DFT results

When cubic titanium nitride (Ti7N8) (Fm-3m) is calculated with DFT-r2SCAN, the density is 5.01 g cm⁻³, the formation energy ΔE_cp relative to the most competing phases is 27 meV per atom, the cohesive energy per atom is 6.57 eV/atom and the total density of states (TDOS) at E_F is 0.33 per eV per atom.